Calculated properties

Compound	Case	Method	Remark	Result
am-InGaZnO4	O atom (bonded to 2 In and 1 Ga; 3.22 Å from the defect) at an O vacancy (charge 0; the missing O was bonded to 2 In and 1 Ga; nearest metals Ga at 1.7 Å, In at 1.9 Å, In at 2.7 Å, In at 3.5 Å and In at 3.6 Å)	r²SCAN	not checked against measurements; a learned potential made the glass; with the core hole its sign may differ	initial-state ΔBE(O 1s) vs. the O mean in the defect-free film -0.36 eV; change in the atom's initial-state O 1s binding energy on introducing the defect -0.21 eV
alpha-alumina	native O interstitial, charge +1, C1 symmetry, local vibrational mode: the only one, mainly a stretch of O-O	HSE06 at r²SCAN's lattice	its lab check passed, but had no case like this	harmonic vibrational frequency 1226 cm^-1
CsCl-type RuSi(110) slab with one Al-for-Si substitution 4.2 Å below its Ru/Si-terminated surface	-	RPBE on rescaled rev-vdW-DF2 geometries	the same calculation in rev-vdW-DF2 missed its lab check on pure metals	substitutional formation energy E_form (Al supplied by solid aluminum, Si removed to solid silicon) -0.44 eV
Nb(CH3)3Cl* dissociation to Nb(CH3)2Cl* + CH3* on NbSi2(10-12)-Si	-	harmonic transition-state theory on r²SCAN+rVV10//rev-vdW-DF2	the same calculation in rev-vdW-DF2 missed its lab check on barriers; the path may rise further; the barrier may be too low, as DFT didn't follow the whole path; only an estimate, as no saddle converged	base-10 logarithm of the forward reaction rate constant in s⁻¹ at 200 °C 11.9; base-10 logarithm of the forward reaction rate constant in s⁻¹ at 300 °C 12.0; base-10 logarithm of the forward reaction rate constant in s⁻¹ at 400 °C 12.1
free-standing GeO2 in the rutile structure (P42/mnm, (101) slab, thickness = 6 cation layers)	2×1 surface unit cell, area 46 Å², HCl adsorbed on both sides, 2 on each	r²SCAN+rVV10	not checked against measurements	surface energy γ (mean of both faces, relative to the crystal and free HCl at 0 K) 0.9 J/m²; ΔE vs. bulk rutile (P42/mnm) + free HCl at 0 K 208.3 meV per cation; reaction energy per HCl taken up by the bare film (negative if exothermic) -1.735 eV
gas-phase dissociative electron attachment e⁻ + MoOCl(OMe) → MoO(OMe) + Cl⁻	-	r²SCAN-D4//ωB97X-D3(BJ)	not checked against measurements	thermodynamic threshold energy at 0 K 0.79 eV
Na and Ga co-doped wurtzite ZnO (4.17% and 4.17% of cation sites, respectively)	zero stress, single Zn44Na2Ga2O48 SQS, monodomain state	PBEsol	not checked against measurements	piezoelectric stress constant e33 1.22 C m⁻²; piezoelectric stress constant e31 -0.61 C m⁻²; piezoelectric stress constant e15 -0.48 C m⁻²; e31,f -1.23 C m⁻²
CF3COOH adsorbed on bare TiN(100)	coverage 0.86 per nm², intact	r²SCAN+rVV10	at best metastable, as a reacted form is lower in r2SCAN+rVV10	E_def,surf 0.86 eV; adsorbate distortion energy 2.69 eV; interaction energy of the deformed adsorbate and surface -5.41 eV; E_c^nl contribution to E_ads -0.45 eV